DFT results

Sc₂PtAl₄Ge₂ (space group I4/mmm) | r2SCAN meta-GGA | unit-cell parameter a 4.129 Å | unit cell dimension c 18.89 Å | volumetric mass density 5.549 g/cm3 | average nearest-neighbor distance 2.594 Å
ZnTe (space group P6422), at 6 GPa | GLLB-SC | average electron effective mass 0.23 mₑ [experiment: ZnTe (F-43m) at ambient pressure: electron mass = 0.116 m_e (magneto-optical)]